| crystal | symmetry | case | functional | remark | result | experiment |
|---|---|---|---|---|---|---|
| Ta3Be2 | P4/mbm | - | r2SCAN+rVV10 | - | theoretical band gap 0.0 eV | band gap = 0 eV (tetragonal, a metal, no gap) |
| Li2CrO4 | Pmn21 | - | DFT (r2SCAN) | - | formation energy -2.1 eV per atom | Li2CrO4 (R-3): formation enthalpy = -331.9 kcal/mol, or -2.056 eV/atom (298 K) |
| monoclinic strontium aluminate | - | - | DFT (r2SCAN) | - | bulk modulus 87 GPa | - |
| In$_2$GeS | I$\bar{4}$2d, no. 122 | temperature: 600, carriers: holes, doping: 19 | DFT (r2SCAN) | - | ratio of the best axis's peak power factor with holes at 600 K by AMSET to the worst axis's at that doping 1.3; peak figure of merit with holes at 600 K for an assumed lattice 1.23; holes' deformation potential 1.0 eV; electronic permittivity, as AMSET was given it 11.9 | - |
| CuPtF6 | P-1 | temperature: 300 | Boltzmann equation in the hybrid HSE06 | without scattering by spins | mean lattice thermal conductivity at 300 K by the Boltzmann equation in HSE06 2.85 W/(m K); lattice thermal conductivity in HSE06 at 300 K in the worst direction 1.95 W/(m K); ratio of the lattice thermal conductivity in HSE06 at 300 K in the best direction to that in the worst 1.85 | - |
| YCr(BO$_3$)$_2$ | R$\bar{3}$, no. 148 | transition: either | HSE06 fit to orders | - | Curie-Weiss temperature by the fit to orders in HSE06 7 K | - |
| Pd$_6$Ag$_2$P (100) surface | Fm$\bar{3}$m, no. 225 | - | DFT (r2SCAN) | - | surface energy 1.4 J/m² | - |
| Ca$_2$VO$_3$ | C2/m, no. 12 | - | r2SCAN+U | - | volume 12 Å³ per atom | - |
| cesium strontium iodide (CsSrI$_3$) | Cmcm, no. 63 | - | r2SCAN+rVV10 | - | formation energy -1.9 eV per atom | - |
| ordered Cd$_{0.2}$Zn$_{0.8}$Se | I$\bar{4}$, no. 82 | - | r2SCAN+rVV10 | - | mean linear thermal expansion at 300 K in the full quasi-harmonic approximation by r2SCAN 6.9 10⁻⁶/K; share of the positive part of the expansion at 300 K that modes with a negative Grüneisen parameter cancel, by r2SCAN 25 % | - |
| MgCdSe2 | P-4m2 | - | r2SCANh | - | electronic permittivity 4.99; lowest optical vibration at Γ 63 cm⁻¹; highest vibration at Γ, with the longitudinal shift 321 cm⁻¹ | - |
| Cd$_3$I$_2$ | C2/m, no. 12 | - | r2SCAN+D4 | - | formation energy -0.3 eV per atom | - |
| Ag$_2$BeSiTe$_4$ | I$\bar{4}$, no. 82 | - | r2SCANh | - | static dielectric constant 10 | - |
| MnNi$_6$Ge | Fm$\bar{3}$m, no. 225 | - | r2SCAN, from the optical spectrum | - | plasma energy of the free electrons 4.02 eV | - |
| A15 trimolybdenum silicide (210) surface | Pm$\bar{3}$n, no. 223 | - | DFT (r2SCAN) | - | work function 4.4 eV | - |
| PrPd2Ga3 | P6/mmm | - | DFT (r2SCAN) | - | shear modulus 55 GPa; Young's modulus 143 GPa | - |